DFT results

Gd-substituted wurtzite AlN (8.33% cation-site substitution), zero pressure, one Al$_{44}$Gd$_4$N$_{48}$ SQS
functional: r2SCAN+rVV10
cell volume per cation: 21.89 Å3
c/a ratio: 1.589
average internal structural parameter u: 0.3839